Simulation summary

RuAl7 (space group P2/m) was studied in HSE06 hybrid DFT, where its DOS within ~0.2 eV of EF equals 0.342 states/eV per atom.